Simulation summary

r2SCAN+rVV10 predicts that MoOCl4 on Ru(0001)-(1×1)-H with H in fcc hollow sites (non-dissociative adsorption, θ = 0.99 nm⁻²) has a deformation energy of the surface of 0.02 eV, a deformation energy of the adsorbate of 0.07 eV, an interaction energy of the deformed adsorbate and surface of -1.11 eV, a nonlocal dispersion term of the adsorption energy of -0.56 eV, a zero-point energy change on adsorption of 0.00 eV and a highest harmonic wavenumber of the adsorbate of 1061 cm-1.
HSE06-D3//r2SCAN+rVV10 predicts that BCl3 adsorbed on bare bixbyite Y2O3(111) (coverage 0.52 per nm², intact) (remark: not checked against measurements; at best metastable, as a reacted form is lower in r2SCAN+rVV10) has an adsorption energy (negative if bound) of -3.68 eV.
r2SCAN on PBEsol geometries predicts that amorphous Ru2Al3 (melt-quenched) (remark: a learned potential made the glass) has a density of states at the Fermi level of 0.40 states/(eV atom) and an energy above the I4/mmm crystal of 0.303 eV/atom.
r2SCAN on r2SCAN+rVV10 geometries gives a surface N atom (bonded to 2 H and Si, and to Si of the adsorbate; donating an H bond to N; level with the adsorbate-free surface's top heavy atom) beside the adsorbed product of the step N-H* + N-Si(SiCl3)Cl2* → (N)2Si(SiCl3)Cl* + HCl (earlier: Si2Cl6 binds at N-H and loses Cl as HCl; SiCl3 = trichlorosilyl) on β-Si3N4(0001) with 6.0 NH2 and 6.0 NH per nm² (coverage 0.67 per nm²) (remark: the product may have lower forms) a Bader charge of N (ground state) of -1.72 e and a Bader charge of N (with the core hole, counting its charge) of -1.52 e.
r2SCAN meta-GGA gives an O atom (bonded to 3 Ga; 3.82 Å from the defect) at interstitial H (charge +1; as a hydroxyl; nearest metals Ga at 2.3 Å, Ga at 2.4 Å, Ga at 2.5 Å, Ga at 2.7 Å and Ga at 3.1 Å) in amorphous Ga2O3 (a-Ga2O3) (remark: such values missed their lab check; a learned potential made the glass) a quadrupole coupling C_Q of ¹⁷O of 4.18 MHz and a field-gradient asymmetry η of 0.09.
r2SCAN meta-GGA gives a Zn atom (bonded to 4 O; 3.96 Å from the defect) at an O vacancy holding one H (charge -1; as H on metal; the missing O was bonded to 2 Ga and 1 Zn; nearest metals Ga at 1.6 Å, Ga at 1.7 Å, Zn at 2.1 Å, Zn at 2.6 Å and Zn at 3.5 Å) in a-Ga-Zn-O (cation ratio Ga:Zn = 1:2) (remark: such values missed their lab check; a learned potential made the glass; metals trap two of the electrons, and in HSE06 such forms are almost never as stable as charge +1) a quadrupole coupling C_Q of ⁶⁷Zn of 33.1 MHz and a field-gradient asymmetry η of 0.82.
transition-state theory on r2SCAN+rVV10 (no better than guessing on published processes) gives the initial uptake of tetrakis(dimethylamido)hafnium after the inhibitor trimethoxy(propyl)silane (100 Pa; a layer with a one-molecule gap in each cell wherever it stays) on clean W(110) versus hydroxylated monoclinic ZrO2(-111) with bridging OH at 4.5 per nm² (precursor partial pressure 10 Pa) (remark: this method missed its lab check on sticking probabilities; first steps on ideal surfaces, not a film's selectivity; this approach missed its lab check on selectivity; uptake on ZrO2 may be too low) a log10 of the uptake rate on W(110) over that on ZrO2 (150 °C) of 0.0.
PBE0-D3(BJ)/SMD//B3LYP-D4 gives the aqueous cleavage of the Si-Si bond of SiH2(OH)-SiH2CH3 (a cluster model of carbon-doped silicon) by F⁻ (with 3 extra explicit water molecules and 1 M etchant, via an associative route other than the lowest route identified) (remark: this method missed its lab check; rough, as a constrained structure stands in for a saddle) a Gibbs energy barrier at 25 °C (largest rise from the reactants or any minimum reached first) of 96.8 kJ/mol.
RPBE gives a single Mo adatom on W(110)-(2×1)-O with 0.5 ML of O in threefold hollow sites (remark: the same calculation in r2SCAN+rVV10 missed its lab check on barriers; a lower route may have been missed; the adatom is metastable, as it's lower once it enters or rearranges the surface; it may sink or react before it hops) a hopping diffusion barrier in the easiest direction of 1.192 eV.
scalar-relativistic CCSD(T) predicts that a two-atom system of uncharged Cl and Pt in free space (lowest electronic state found, relative to the separated-atom limit) (remark: not checked against measurements; lacks spin-orbit coupling, which matters here) has an interaction energy (1 Å apart) of 133.4 eV, an interaction energy (1.1 Å apart) of 81.94 eV, an interaction energy (1.2 Å apart) of 50.33 eV, an interaction energy (1.3 Å apart) of 30.39 eV, an interaction energy (1.4 Å apart) of 17.57 eV and an interaction energy (1.5 Å apart) of 9.298 eV.
transition-state theory on ωB97M-V//r2SCAN+rVV10 predicts that H2O adsorbed on a full inhibitor layer of methoxytrimethylsilane (bound by SiMe3(OMe) + H* → SiC3H9* + CH4O; 2.5 per nm²) on amorphous HfO2 surface with an OH density of 6.7 nm⁻² (lateral cell area 1.19 nm², under 10 Pa of gas) (remark: r2SCAN+rVV10 missed its lab check on layers' densities and losses; one patch of a glass that a learned potential made) has a log10 of the equilibrium fractional coverage by the intact molecule, ignoring reactions (250 °C) of -3.0.
r2SCAN+rVV10//rev-vdW-DF2 gives cleavage of chlorine from surface-bound TiCl2, with TiCl and Cl both staying adsorbed, on C54-TiSi2(111) terminated by silicon (remark: this method puts whole depositions too far uphill) a reaction energy (each species adsorbed separately) of 0.17 eV.
r2SCAN meta-GGA predicts that interstitial hydrogen in amorphous indium gallium zinc oxide (In:Ga:Zn = 1:3:2) (EF = E_CBM, μ = ½E(H2)) (remark: a learned potential made the glass; not checked against measurements; some of its traps are shallow in r2SCAN, and may ionise in a larger cell) has a standard deviation over sites of the formation energy (charge -1) of 0.27 eV.
B2GP-PLYP-D3(BJ)//ωB97X-D3(BJ) gives gaseous HfH3Cl (name: chlorotrihydridohafnium) (remark: not checked against measurements) a vertical ionization energy of 11.09 eV, an adiabatic ionization energy (the cation is rearranged) of 8.93 eV, a vertical electron affinity of 0.39 eV, an adiabatic electron affinity of 0.60 eV and an anion vertical detachment energy of 1.12 eV.
PBE0-D3(BJ)//ωB97X-D3(BJ) predicts that electron-impact ion-pair formation from gas-phase SeH(SiH3) giving Se(SiH3)⁺ and H⁻ (remark: not checked against measurements) has a thermochemical threshold energy at 0 K of 11.67 eV.
CCSD(T)//ωB97X-D3(BJ) gives electron-impact ion-pair formation from gas-phase GeCl2Br giving GeCl2⁺ and Br⁻ (remark: not checked against measurements) a thermochemical threshold energy at 0 K of 8.22 eV.
r2SCAN+rVV10 gives Pca2_1 ZrO2:Sc with 6.25% Sc on the cation sublattice and 1.56% compensating plus 1.56% uncompensated V_O on the O sublattice (relaxed lattice parameters and positions (zero stress), one Zr30Sc2O62 SQS, no configurational averaging) (remark: not checked against measurements) a Hill bulk modulus of 207 GPa and a Hill shear modulus of 100 GPa.
a collision-limit estimate on ωB97M-V//PBE0-D3(BJ) predicts that the gas-phase reaction NbCl4(OiPr) → NbCl4 + OiPr (remark: not checked against measurements; unsure, as CCSD(T) disagrees) has a log10 of an upper bound on the high-pressure rate constant in s⁻¹ (200 °C) of -15.1, a log10 of an upper bound on the high-pressure rate constant in s⁻¹ (300 °C) of -9.0 and a log10 of an upper bound on the high-pressure rate constant in s⁻¹ (400 °C) of -4.8.
RPBE on r2SCAN geometries predicts that an Mo atom dissolved interstitially in amorphous Zr41Si11N48 (relaxation started from the biggest holes in the network, averaged over sites) (remark: not checked against measurements; a learned potential made the glass; the glass settled further at some sites) has a solution energy (against bulk Mo) of 1.27 eV.
detailed balance with unit sticking on optB88-vdW//rev-vdW-DF2 predicts that SiCl3N(C(CH3)(NCH3))(CH3)* on CoSi(100) (Co/Si termination) (remark: the same calculation in rev-vdW-DF2 missed its lab check on binding energies; a lower, chelated state may have been missed) has a log10 of the desorption rate constant in s⁻¹ (200 °C) of 5.4, a log10 of the desorption rate constant in s⁻¹ (300 °C) of 7.8 and a log10 of the desorption rate constant in s⁻¹ (400 °C) of 9.5.
r2SCAN-D4//ωB97X-D3(BJ) predicts that gaseous In(vinyl)2 (name: divinylindium) (remark: not checked against measurements) has a vertical ionization energy of 7.02 eV, an adiabatic ionization energy of 6.00 eV, a vertical electron affinity of 0.93 eV, an adiabatic electron affinity of 1.48 eV and an anion vertical detachment energy of 1.76 eV.
r2SCAN-D4//ωB97X-D3(BJ) predicts that the gas-phase dissociative electron attachment e⁻ + Si(OMe)3(OCH2CF3) → Si(OMe)3 + OCH2CF3⁻ (remark: not checked against measurements) has a thermochemical threshold energy at 0 K of 2.71 eV.
scalar-relativistic LDA gives a two-atom system of uncharged Mg and Sb in free space (lowest electronic state found, relative to the separated-atom limit) (remark: not checked against measurements) an interaction energy (0.6 Å apart) of 673.0 eV, an interaction energy (0.7 Å apart) of 418.3 eV, an interaction energy (0.8 Å apart) of 263.0 eV, an interaction energy (0.9 Å apart) of 163.5 eV, an interaction energy (1 Å apart) of 103.2 eV and an interaction energy (1.1 Å apart) of 67.00 eV.
PBEsol on rescaled r2SCAN geometries gives a free-standing [100] NW (diameter 1.26 nm) of MoSi2 in I4/mmm (30 atoms/cell, cell formula Mo10Si20) (remark: not checked against measurements) an excess energy over the bulk crystal (0 K) of 0.697 eV/atom and an excess energy per nominal surface area (0 K) of 2.65 J/m².
HSE06 hybrid DFT predicts that interstitial F in InGaZnO4 in P2/m (Ga and Zn ordered in rows, charge 0, spin 1/2, about Cs symmetry, nucleus: Ga with 5 O at 1.90 to 2.00 Å, 2.0 Å from the atom with the most spin) (remark: the isotropic part lacks core polarization) has a principal ⁶⁹Ga hyperfine value (smallest in size) of -113 MHz, a principal ⁶⁹Ga hyperfine value (middle in size) of -116 MHz and a principal ⁶⁹Ga hyperfine value (largest in size) of -123 MHz.
r2SCAN-D4//ωB97X-D3(BJ) predicts that gaseous GeBrI (name: bromoiodogermylene) (remark: this method's mean absolute error is over its lab check's limit) has a vertical ionization energy of 9.21 eV.
LAK with a full core hole on r2SCAN geometries predicts that an O atom (neighbours Zn at 2.06 Å (which has 4 O), In at 2.14 Å (6 O), In at 2.15 Å (6 O), In at 2.20 Å (5 O)) in amorphous 4:2:3 indium-gallium-zinc oxide (pristine, quenched model 1, 1 eV broadening, energies calibrated against the measured ZnO peak) (remark: such values missed their lab check; a learned potential made the glass) has a peak energy of the O K-edge absorption (5th of 5 peaks) of 544.4 eV.
scalar-relativistic r2SCAN predicts that a two-atom system of uncharged Ru and La in free space (lowest electronic state found, relative to the separated-atom limit) (remark: not checked against measurements; r2SCAN's free La atom has a configuration that isn't the lowest in CCSD(T)) has an interaction energy (1.1 Å apart) of 152.4 eV, an interaction energy (1.2 Å apart) of 90.72 eV, an interaction energy (1.3 Å apart) of 52.68 eV, an interaction energy (1.4 Å apart) of 29.09 eV, an interaction energy (1.5 Å apart) of 14.41 eV and an interaction energy (1.6 Å apart) of 5.332 eV.
LAK on r2SCAN geometries predicts that Bi-substituted Si3Ge (P-4m2, 6.25% of Ge atoms replaced, dopant density 7.5×10²⁰ cm⁻³) (ordered alloy, periodically repeated neutral dopants, lattice constants fixed at the undoped r2SCAN values, no SOC) (remark: the same calculation in HSE06 missed its lab check) has a calculated change in the band gap (undoped host with as many electrons in jellium) of 0.003 eV.
DFT-LDA gives antipolar o-ZrO2 (Pbca) with 6.25% Pb cation substitution compensated by 3.12% vacancies on the O sublattice (relaxed lattice parameters and positions (zero stress), one Zr30Pb2O62 SQS, no configurational averaging) (remark: not checked against measurements) an energy relative to the polar Pca21 phase of -14.0 meV per formula unit.
a collision-limit estimate on ωB97M-V//PBE0-D3(BJ) gives the gas-phase reaction SrH2 → SrH + H (remark: not checked against measurements) a log10 of an upper bound on the high-pressure rate constant in s⁻¹ (200 °C) of -11.8, a log10 of an upper bound on the high-pressure rate constant in s⁻¹ (300 °C) of -7.1 and a log10 of an upper bound on the high-pressure rate constant in s⁻¹ (400 °C) of -3.7.
RPBE on rescaled r2SCAN geometries predicts that decohesion at a (111) layer of zirconium atoms substituting for aluminum in Al in Fm-3m (3.63 Zr atoms/nm² (1 per 4 primitive surface cells), charge-neutral supercell, cleaved between atomic layers 2.30 Å apart) (remark: not checked against measurements) has a relaxed work of separation (both faces together) of 1.662 J/m².